First-principles data

| Formula | Space group | Case | Functional | Calculated band gap [eV] |
|---|---|---|---|---|
| Ta2CuAl5 | #123 | at the lattice parameters of Mo2CuAl5 | HSE06 | 0.00 |